First-principles data

- amorphous ternary oxide containing gallium and zinc in a mole ratio of 5 to 1, O atom (neighbours Ga at 1.83 Å (which has 4 O), Ga at 1.84 Å (4 O), Zn at 2.02 Å (5 O)), pristine structure from quench run 7, 1 eV line broadening, absolute energy scale set by the measured peak of ZnO: r2SCAN with half a core hole (remark: not checked against measurements; a learned potential made the glass) oxygen K-edge photoabsorption cross section at peak 1 of 3 1.23 Mb, O K-edge XAS peak cross-section (peak 2 of 3) 0.68 Mb, σ_abs at the 3rd of 3 O K-edge peaks 0.50 Mb
- vitreous TiO2, one N2 molecule, at the limiting aperture of a single model cell, centered 1.57 Å from the closest atom of the undeformed glass, with a nearest contact of 2.17 Å from diffusant N to network O: PBE0-D3(BJ) on r2SCAN+rVV10 geometries (remark: not checked against measurements; a learned potential made the glass; bonds of the glass change; the gas only turns or shifts at the saddle; the barrier is only a lower bound for its path; a lower path may be missing) energy barrier for permeation from the gas phase to the highest saddle point on the most favourable path through the glass 4.56 eV, activation energy for diffusion, from the most stable site to the top of the easiest path through the glass 3.78 eV
- amorphous ternary oxide containing indium and gallium in a mole ratio of 2 to 1, O atom (bonded to 4 In; 3.97 Å from the defect) at interstitial H (charge +1; as a hydroxyl; nearest metals Ga at 2.5 Å, In at 2.7 Å, In at 2.8 Å, Ga at 3.1 Å and In at 3.1 Å): LAK on r2SCAN geometries (remark: such values missed their lab check; a learned potential made the glass; includes a lasting rearrangement of the glass) ¹⁷O quadrupolar coupling constant C_Q -3.46 MHz
- zinc and titanium co-doped AlN, hexagonal BN-like polymorph with planarity enforced, 8.33% and 8.33% of cation sites respectively, in-plane cell vectors of the wurtzite phase's (0001) plane scaled by -3% biaxial strain, one special quasi-random Al40Zn4Ti4N48 cell: r2SCAN+rVV10 cell volume normalised by the number of cation sites 18.71 Å^3, axial ratio c/a 1.533, σ∥ (mean in-plane stress, tensile positive) -53.2 GPa
- clean monoclinic HfO2(001) surface, O atom (bonded to C and Si; one of 2 alike) of intact adsorbed Si(OEt)4, adsorbate coverage of 0.95 per nm²: r2SCAN ΔSCF on r2SCAN+rVV10 geometries (remark: not checked against measurements; the surface is metastable, as it has a lower form; partly dissociated, with a bond stretched by over 18%; at best metastable, as a reacted form is lower) ΔEB(O 1s) relative to O bound to C and Si in gaseous Si(OC₂H₅)₄ 0.10 eV, initial-state part of the O 1s shift (relative to O bonded to C and Si in gaseous Si(OEt)4) 1.17 eV, final-state (screening) part of the O 1s shift (relative to O bonded to C and Si in gaseous Si(OEt)4) -1.07 eV
- amorphous ternary oxide containing indium and gallium in a mole ratio of 1 to 1, Ga atom (bonded to 4 O at 1.83 to 1.89 Å), quenched structure 7, no defects: r2SCAN with semicore states (remark: such values missed their lab check; a learned potential made the glass) ⁷¹Ga QCC (C_Q) 15.6 MHz
- polar orthorhombic (Pca21) HfO2 with Sc on 6.25% of the cation sites and compensating vacancies on 1.56% of the O sites, clamped to the polar phase's (001) plane at +2% biaxial strain, in its own lowest orientation, one quasi-random Hf30Sc2O63 cell: HSE06 on r2SCAN+rVV10 geometries (remark: not checked against measurements) total energy difference with respect to the Pca2_1 ferroelectric film -12.0 meV per formula unit
- tetragonal (P42/nmc) HfO2 with Al on 6.25% of the cation sites and H on 3.12% of the anion sites, stress-free, one quasi-random Hf30Al2O62H2 cell: r2SCAN+rVV10 (remark: the tetragonal cell is distorted, and is tetragonal only on average; the cell is held, and may deform if free) effective polar phonon frequency 141 cm-1